Calculated properties

Crystal, Space group, System, Functional, Remark, Result, measured
LuAl2Si2, No. 164, under biaxial strain of +0.8% in the (0001) plane, r²SCAN+SOC, -, V/N 19.4 Å³ per atom, -
TaV3P2, No. 107, -, MS-B86bl, -, V/N 13.4 Å³ per atom, -
CsCl-type RhMg, -, -, optB88-vdW, -, average Fermi velocity 5.663 10⁵ m/s, -
SnSi2, No. 119, same cell size and shape as GeSi2, TASK, -, calculated band gap Eg 0.20 eV, -
α-quartz germanium dioxide, -, "(0001) biaxial strain, ε∥ = +3%, ε⊥ = 0", PBEsol, -, calculated band gap Eg 3.26 eV, "unstrained GeO2 (hexagonal, quartz type, P3121): band gap 6.6 eV"
Y2GaSi2, No. 127, -, PET-OMat-S (machine-learned potential), -, Voigt–Reuss–Hill shear modulus 43.75 GPa; polycrystalline Young's modulus (Hill) 111.4 GPa; elastic stiffness constant C11 100.3 GPa; elastic stiffness constant C12 72.55 GPa; elastic stiffness constant C13 56.57 GPa; elastic stiffness constant C33 177.2 GPa, -
HfZr5Ga3N3, Cm, -, PET-OMAD-S (machine-learned potential), -, V/N 15.7 Å³ per atom, -
CdAs2PbO6, No. 146, -, MACE-MPA-0 (machine-learned potential), -, V/N 17.8 Å³ per atom, -
ZrPt2, No. 71, -, TM, -, V/N 17.2 Å³ per atom, -
Ba2Nb2O7, C2/m, at 4 GPa, r²SCANh, -, calculated band gap Eg 5.16 eV, -
NaBO2, Cmc21, -1.5% uniaxial strain along [010], HSE06, -, "calculated direct gap Eg,dir 5.854 eV; E_strain 0.555 meV per atom; uniaxial stress (tension positive) -0.865 GPa", -
ZnNbF6, No. 149, under biaxial strain of +1.6% in the (0001) plane, r2SCAN, -, relative change in the (0001) interplanar spacing -1.223 %, -
Mg2Zn2SeS3, No. 5, -, HSE06, -, calculated band gap Eg 3.64 eV, -
Cr2Ni5Pt, No. 139, -, r2SCAN, doubtful, "spin polarisation near the Fermi level 71.85 %; energy of mixing ΔE_mix (reference states: CrPt3 and CrNi3, both in space group Pm-3m) -15.34 meV per atom", -
CaZrIr2, No. 123, -, PBEsol, -, compression modulus 131 GPa, -
Zn3SSeTe, No. 44, -, PET-OMat-S (machine-learned potential), -, lowest zone-center optical phonon frequency (negative if imaginary) 53.45 cm⁻¹; average lattice thermal conductivity at room temperature 9.111 W m⁻¹ K⁻¹; directionally averaged lattice thermal conductivity at room temperature without isotope scattering 9.418 W m⁻¹ K⁻¹, -